MnSiN2 (Cm), -4.5% uniaxial strain along [001] by PBEsol -> longest distance from Si to its first shell of neighbours 1.753 Å, mean transverse strain 1.107 %
trigonal TiSSe (#156) by PBE+D3(BJ) -> elastic constant C13 14.56 GPa, elastic constant C33 51.63 GPa, elastic constant C44 19.72 GPa